Computed values

Within r2SCAN shifted to the HSE06 gap + SOC, Pb$_2$(SO$_4$)F$_2$ (lead fluoride sulfate) (#15) is found to have a n (E ∥ b, λ = 589 nm) of 1.94, an index of refraction at 589 nm for light polarized 3° from the c-axis of 1.94 and a RI at 589 nm (almost normal to the bc plane) of 1.96. Experiment gives Pb2(SO4)F2 (C2/c) a refractive index of 1.873 (grandreefite, single crystal, at 589 nm, middle principal value).
TbSeO$_3$Cl (#62) was studied in r2SCAN shifted to the HSE06 gap, where its a-axis refractive index at 589 nm equals 1.76, its n (E ∥ b, λ = 589 nm) equals 1.81 and its refractive index n in the crystallographic c direction at λ = 589 nm equals 1.87.
YAt$_2$Br (#12) was studied in r2SCAN shifted to the HSE06 gap + SOC, where its index of refraction at 589 nm for light polarized 42° from the c-axis equals 2.21, its n (E ∥ b, λ = 589 nm) equals 2.25 and its index of refraction at 589 nm along a principal axis tilted 23° from a equals 2.38.
Within r2SCAN shifted to the HSE06 gap, Be2PN3 (Cmc21) is found to have an a-axis refractive index at 589 nm of 2.08, a n (E ∥ b, λ = 589 nm) of 2.05 and a refractive index n in the crystallographic c direction at λ = 589 nm of 2.09.
Within r2SCAN shifted to the HSE06 gap, Bi$_3$Ni$_3$VMg$_2$ (#9) is found to have an index of refraction at 589 nm for light polarized 11° from the c-axis of 3.06, a real part of the refractive index at 589 nm with the electric field 34° off the b axis of 3.37 and an index of refraction at 589 nm along a principal axis tilted 34° from a of 3.41.
Within r2SCAN shifted to the HSE06 gap, Ga$_4$Er$_2$Ba$_6$O$_{15}$ (#13) is found to have an index of refraction at 589 nm along a principal axis tilted 40° from a of 1.89, a n (E ∥ b, λ = 589 nm) of 1.89 and an index of refraction at 589 nm for light polarized 38° from the c-axis of 1.92.
Cu$_2$Bi$_5$K$_3$S$_{10}$ (#58) was studied in r2SCAN+rVV10 shifted to the HSE06 gap, where its a-axis refractive index at 589 nm equals 3.11, its n (E ∥ b, λ = 589 nm) equals 3.30 and its refractive index n in the crystallographic c direction at λ = 589 nm equals 3.37.
Within r2SCAN+U shifted to the HSE06 gap, CrLi$_2$Cl$_4$ (#12) is found to have an index of refraction at 589 nm along a principal axis tilted 33° from a of 1.72, a n (E ∥ b, λ = 589 nm) of 1.76 and an index of refraction at 589 nm for light polarized 36° from the c-axis of 1.77.
Within r2SCAN+rVV10 shifted to the HSE06 gap, TiFr$_4$Se$_4$ (#121) is found to have a refractive index at 589 nm (E ⊥ c) of 2.20 and a refractive index n in the crystallographic c direction at λ = 589 nm of 2.21.
Within r2SCAN+U shifted to the HSE06 gap, VMn$_3$O$_6$ (#36) is found to have an a-axis refractive index at 589 nm of 2.29, a n (E ∥ b, λ = 589 nm) of 2.19 and a refractive index n in the crystallographic c direction at λ = 589 nm of 2.33.
Within r2SCAN+rVV10 shifted to the HSE06 gap, HgC$_2$NH$_2$I$_2$ (#2) is found to have an index of refraction at 589 nm along a principal axis tilted 44° from a of 1.97, a real part of the refractive index at 589 nm with the electric field 23° off the b axis of 2.00 and an index of refraction at 589 nm for light polarized 27° from the c-axis of 2.40.
Within r2SCAN+rVV10 shifted to the HSE06 gap, C$_{13}$H$_{12}$N$_4$O$_2$S$_2$ (#2) is found to have an index of refraction at 589 nm for light polarized 50° from the c-axis of 1.73, an index of refraction at 589 nm along a principal axis tilted 31° from a of 1.88 and a real part of the refractive index at 589 nm with the electric field 47° off the b axis of 2.07.
Within r2SCAN+rVV10 shifted to the HSE06 gap, CaTlCsCl$_6$ (#149) is found to have a refractive index at 589 nm (E ⊥ c) of 1.74 and a refractive index n in the crystallographic c direction at λ = 589 nm of 1.72.
Within r2SCAN+rVV10 shifted to the HSE06 gap, C$_{13}$H$_{16}$O$_3$Si (#9) is found to have an index of refraction at 589 nm for light polarized 3° from the c-axis of 1.63, a n (E ∥ b, λ = 589 nm) of 1.80 and a RI at 589 nm (almost normal to the bc plane) of 1.91.
Mn2O(PO4) (Pnma) was studied in r2SCAN+U shifted to the HSE06 gap, where its a-axis refractive index at 589 nm equals 1.89, its n (E ∥ b, λ = 589 nm) equals 2.19 and its refractive index n in the crystallographic c direction at λ = 589 nm equals 2.12.
Within r2SCAN+rVV10 shifted to the HSE06 gap, ZrCoCsSe$_3$ (#11) is found to have an index of refraction at 589 nm along a principal axis tilted 25° from a of 2.67, a n (E ∥ b, λ = 589 nm) of 3.18 and an index of refraction at 589 nm for light polarized 51° from the c-axis of 3.57.
TiBi$_2$O$_5$ (#62) was studied in r2SCAN shifted to the HSE06 gap + SOC, where its a-axis refractive index at 589 nm equals 2.45, its n (E ∥ b, λ = 589 nm) equals 2.46 and its refractive index n in the crystallographic c direction at λ = 589 nm equals 2.36.
TlCa2AcSe4 (P2/m) was studied in r2SCAN+rVV10 shifted to the HSE06 gap, where its n (E ∥ b, λ = 589 nm) equals 2.64, its a-axis refractive index at 589 nm equals 2.66 and its refractive index n for 589 nm light polarised normal to (001) equals 2.71.
Within r2SCAN+rVV10 shifted to the HSE06 gap, AgRb$_3$Te$_2$ (#167) is found to have a refractive index at 589 nm (E ⊥ c) of 2.00 and a refractive index n in the crystallographic c direction at λ = 589 nm of 2.35.
Within r2SCAN shifted to the HSE06 gap, PdCs$_2$ClF$_3$ (#38) is found to have an a-axis refractive index at 589 nm of 1.56, a n (E ∥ b, λ = 589 nm) of 1.61 and a refractive index n in the crystallographic c direction at λ = 589 nm of 1.68.
Pu$_2$UTl$_2$S$_6$ (#12) was studied in r2SCAN+rVV10 shifted to the HSE06 gap, where its refractive index n for 589 nm light polarised normal to (001) equals 2.46, its n (E ∥ b, λ = 589 nm) equals 3.41 and its a-axis refractive index at 589 nm equals 4.02.
BiTl$_2$KCl$_6$ (#146) was studied in r2SCAN shifted to the HSE06 gap + SOC, where its refractive index at 589 nm (E ⊥ c) equals 2.04 and its refractive index n in the crystallographic c direction at λ = 589 nm equals 2.00.
BaMo$_2$O$_{16}$P$_4$ (#14) was studied in r2SCAN+U shifted to the HSE06 gap, where its index of refraction at 589 nm for light polarized 17° from the c-axis equals 1.80, its n (E ∥ b, λ = 589 nm) equals 1.85 and its index of refraction at 589 nm along a principal axis tilted 22° from a equals 1.94.
Within r2SCAN+U shifted to the HSE06 gap, U$_2$BaRb$_2$O$_7$ (#139) is found to have a refractive index at 589 nm (E ⊥ c) of 1.93 and a refractive index n in the crystallographic c direction at λ = 589 nm of 1.99.
Within r2SCAN+rVV10 shifted to the HSE06 gap, Ho$_2$(CO$_3$)(OH)$_4$ (#14) is found to have an index of refraction at 589 nm for light polarized 3° from the c-axis of 1.65, a n (E ∥ b, λ = 589 nm) of 1.72 and a RI at 589 nm (almost normal to the bc plane) of 1.74.
Within r2SCAN shifted to the HSE06 gap, Sr2Ta2O7 (Cmc21) is found to have an a-axis refractive index at 589 nm of 2.02, a n (E ∥ b, λ = 589 nm) of 2.01 and a refractive index n in the crystallographic c direction at λ = 589 nm of 2.06.
PaPrBa$_2$S$_6$ (#14) was studied in r2SCAN+rVV10 shifted to the HSE06 gap, where its RI at 589 nm (almost normal to the bc plane) equals 2.51, its index of refraction at 589 nm for light polarized 3° from the c-axis equals 2.52 and its n (E ∥ b, λ = 589 nm) equals 2.53.
C$_{24}$H$_{24}$N$_2$O$_2$ (#2) was studied in r2SCAN+rVV10 shifted to the HSE06 gap, where its real part of the refractive index at 589 nm with the electric field 42° off the b axis equals 1.60, its index of refraction at 589 nm for light polarized 41° from the c-axis equals 2.08 and its index of refraction at 589 nm for light polarized 50° from the c-axis equals 2.53.
UBe$_2$RbCl$_8$ (#148) was studied in r2SCAN+U shifted to the HSE06 gap, where its refractive index at 589 nm (E ⊥ c) equals 1.75 and its refractive index n in the crystallographic c direction at λ = 589 nm equals 1.77.
Within r2SCAN shifted to the HSE06 gap, FrSbBrF$_3$ (#2) is found to have an index of refraction at 589 nm along a principal axis tilted 47° from a of 1.68, a real part of the refractive index at 589 nm with the electric field 46° off the b axis of 1.84 and an index of refraction at 589 nm for light polarized 32° from the c-axis of 1.85.
Within r2SCAN shifted to the HSE06 gap, Bi$_2$LiNa$_3$O$_6$ (#12) is found to have an a-axis refractive index at 589 nm of 1.31, a n (E ∥ b, λ = 589 nm) of 1.89 and a refractive index n for 589 nm light polarised normal to (001) of 1.98.
Within r2SCAN+rVV10 shifted to the HSE06 gap, Nb$_2$AgF$_{12}$ (#2) is found to have an index of refraction at 589 nm for light polarized 37° from the c-axis of 1.58, a real part of the refractive index at 589 nm with the electric field 12° off the b axis of 1.67 and an index of refraction at 589 nm along a principal axis tilted 47° from a of 1.68.